Calculated properties

crystal  space group  system  theory  remark  CBM effective mass [m_e]  lab value
MgZnSe2  Pca21  2 + 2 superlattice  GGA-PBEsol  -  0.15  -
orthorhombic Sc4AlInN6  Pmmn, #59  SL with (m, n) = (2, 2)  GGA-PBE  -  0.39  -
CsCl-type cesium bromide  -  -  LDA  -  0.29  -
hexagonal WSeS (tungsten sulfoselenide)  P-6m2, #187  SL with (m, n) = (2, 2)  rev-vdW-DF2  -  0.43  -
sinoite (disilicon dinitride oxide)  -  -  GGA-PBE  -  0.48  -
trigonal ordered AlAs0.5P0.5  P3m1, #156  SL with (m, n) = (1, 1)  GGA-PBE  doubtful  0.33  -
ZrTiO4  P21212  -  GGA-PBEsol  -  3.26  -
SiC  P-6m2  -  LDA  -  0.35  SiC (α, wurtzite, P63mc): electron mass 0.6 m_e
orthorhombic ordered Ba0.5Sr0.5O2  Pmmn, #59  SL with (m, n) = (2, 2)  rSCAN  -  0.59  -
trigonal CdMgZn2Se2S2  P3m1, #156  SL with (m, n) = (2, 2)  LDA  -  0.12  -
Rb2SnCdI6  P4/m  -  GGA-PBE  -  0.49  -
Mg3AsP  P-42m  2 + 2 superlattice  GGA-PBEsol  -  0.30  -
CaPbSn2F4I4  P4mm  1 + 1 superlattice  LDA  -  0.36  -
orthorhombic In2AlGaAs2P2  Pmm2, #25  SL with (m, n) = (1, 1)  GGA-PBEsol  -  0.06  -
orthorhombic Al3Ga3P2As4  Pmn2_1, #31  SL with (m, n) = (2, 2)  GGA-PBE  -  0.09  -
rhombohedral Cs2CdPbBr3Cl3  R3m, #160  SL with (m, n) = (1, 1)  GGA-PBEsol  doubtful  0.29  -
monoclinic CsRbCu2S4  C2/m, #12  SL with (m, n) = (2, 2)  r²SCAN  -  0.85  -
monoclinic FeSeS  P2/m, #10  SL with (m, n) = (1, 1)  GGA-PBEsol  doubtful  1.81  -
monoclinic ordered Ge0.5Si0.5O2  P2_1, #4  -  GGA-PBEsol  -  0.57  -
rhombohedral ordered KCl0.5I0.5  R-3m, #166  -  GGA-PBE  -  0.40  -
tetragonal Sr2ZrTiO6  P4/mmm, #123  SL with (m, n) = (1, 1)  GGA-PBE  doubtful  0.67  -
TlPbI3  Cmcm  -  r²SCAN  -  0.37  -
monoclinic SiGeTeS3  P2, #3  SL with (m, n) = (2, 2)  optB88-vdW  -  0.79  -
defect chalcopyrite HgAl2S4  -  -  GGA-PBE  -  0.26  -